According to PBEsol+D3, tetragonal In$_2$CS in I$\bar{4}$2d has an elastic tensor component C$_{13}$ of 70.90 GPa, an elastic tensor component C$_{33}$ of 110.3 GPa, an elastic tensor component C$_{44}$ of 52.59 GPa, a Poisson's ratio (Voigt–Reuss–Hill average) of 0.313, a polycrystalline longitudinal sound velocity of 4.907 km/s and a transverse sound velocity v$_t$ of the polycrystalline aggregate of 2.560 km/s. At the r2SCAN level, tetragonal Ti$_8$Fe$_6$CoIr in I4/mmm (remark: doubtful) shows an elastic tensor component C$_{13}$ of 67.18 GPa, an elastic tensor component C$_{33}$ of 291.2 GPa, an elastic tensor component C$_{44}$ of 81.75 GPa, a highest spin moment of any atom of 1.416 μ_B, a Poisson's ratio (Voigt–Reuss–Hill average) of 0.229 and a polycrystalline longitudinal sound velocity of 5.779 km/s. According to SG4, tetragonal In$_4$Ga$_2$P$_3$As$_3$ in P$\bar{4}$m2 has an elastic tensor component C$_{13}$ of 52.26 GPa, an elastic tensor component C$_{33}$ of 97.21 GPa, an elastic tensor component C$_{44}$ of 41.75 GPa, a Poisson's ratio (Voigt–Reuss–Hill average) of 0.290, an empirical Vickers hardness estimate of 4.922 GPa and a polycrystalline longitudinal sound velocity of 4.634 km/s. According to r2SCAN, tetragonal Al$_2$S$_3$ in I4$_1$md has an elastic tensor component C$_{13}$ of 14.19 GPa, an elastic tensor component C$_{33}$ of 59.70 GPa, an elastic tensor component C$_{44}$ of 24.15 GPa, a Poisson's ratio (Voigt–Reuss–Hill average) of 0.236, a polycrystalline longitudinal sound velocity of 5.562 km/s and a transverse sound velocity v$_t$ of the polycrystalline aggregate of 3.269 km/s.